{"compound": "SmB2C2", "space_group": "P4/mbm", "method": "DFT (r2SCAN)", "atomic volume [A^3/atom]": 11.1}
{"compound": "Hf7ZrFe2Ni2As4", "space_group": "Cm", "method": "DFT (PBEsol)", "atomic volume [A^3/atom]": 16.8}